formula & case & theory & nearest-neighbor distance averaged over all atoms [Å] & film thickness (nucleus to nucleus) [Å] & smallest interatomic separation [Å] \\
\hline
rock-salt zirconium nitride & (110) slab, t$_{film}$ = 6.4 Å & DFT-LDA & 2.154 & 4.629 & 2.134 \\